First-principles data

Q: What does HSE06 ΔSCF on r²SCAN+rVV10 geometries give for AlN(10-10), with one F on each top Al and one H on each top N (remark: its lab check passed, but had no case like this; its calibration, in a metal, may not carry over)?
A: The bulk-like Al 2p3/2 binding energy at about 6 Å depth (vacuum-level reference, calibrated using one measured line) is 80.03 eV.

Q: What does ωB97M-V//ωB97X-D3(BJ) give for the gas-phase dissociation Zn(NH2)⁺ → Zn + NH2⁺ (remark: not checked against measurements)?
A: The dissociation energy D_0 is 4.15 eV.

Q: What does ωB97X-D3(BJ) give for the pre-abstraction complex for RhCl(CO)₂ + SiH₃ → Rh(CO)₂ + SiH₃Cl (gas phase) (spin doublet)?
A: The Rh-Cl bond length (bond that breaks during the reaction) is 2.28 angstrom, the rhodium-chlorine bond order from Mayer analysis for the bond that the reaction breaks is 0.88, the distance between the Si and Cl atoms that become bonded in the reaction is 3.06 angstrom and the Si-Cl Mayer bond order (bond formed by the reaction) is 0.08.

Task: estimate the LAK + Boltzmann transport with a constant relaxation time result for SrPtSi in P2₁3, No. 198 (after r2SCAN structural relaxation) (remark: the same calculation in r2SCAN missed its lab check on Hall coefficients for a constant mean free path).
Answer: ordinary Hall coefficient R0 in the weak-field limit at 295 K (negative for electron-like carriers) 12.2 ×10⁻¹⁰ m³/C

Task: estimate the r2SCAN result for a Zn atom (bonded to 4 O; 2.42 Å from the defect) at interstitial H (charge -1; as H on metal; nearest metals Ga at 1.6 Å, Ga at 2.4 Å, Zn at 2.4 Å, Zn at 2.9 Å and In at 3.2 Å) in amorphous multicomponent oxide with In, Ga and Zn cations in a mole ratio of 5:1:6 (remark: not checked against measurements; a learned potential made the glass; usually not the lowest form at this charge; without the cell's charged background, about 0.2 eV higher per unit of positive charge; with the core hole its sign may differ).
Answer: initial-state Zn 1s core-level binding energy shift relative to the Zn average in the defect-free film 0.04 eV and Zn 1s BE shift (initial state only, same atom, defective minus pristine) -0.05 eV

Q: What does PBEsol ΔSCF on r²SCAN+rVV10 geometries give for a surface Ir atom (bonded to 9 Ir, and to 2 C of the adsorbate; 1.0 Å below the adsorbate-free surface's top heavy atom) beside intact adsorbed pyrrole on Ir(111) with one fcc-bound O atom per four top-layer Ir atoms (2×2 periodicity) (areal coverage of 0.98 per square nanometer) (remark: its lab check passed, but had no case like this; a bond of the surface opens)?
A: The Ir 4f7/2 BE (vs. EF, one-point calibration to experiment) is 60.52 eV and the Ir 4f7/2 BE shift from the substrate signal is -0.28 eV.

Task: estimate the scalar-relativistic MP2 result for an isolated pair of neutral Sc and I atoms (lowest electronic state found, head-on collision, by centre-of-mass energy) (remark: not checked against measurements).
Answer: turning-point distance for a collision energy of 1000 eV 0.611 angstrom

Q: What does RPBE ΔSCF on r²SCAN+rVV10 geometries give for a C atom (in C7H9Ru; bonded to 3 C and Ru) of the adsorbed product of the step Ru(EtCp)2 → Ru(EtCp)* + EtCp* on Ru(0001) slab with an ordered (2×2) overlayer of O adatoms in threefold hcp positions (¼ monolayer) (areal coverage of 0.99 per square nanometer) (remark: its lab check passed, but had no case like this; the product may have lower forms)?
A: The C 1s BE (vs. EF, one-point calibration to experiment) is 284.87 eV.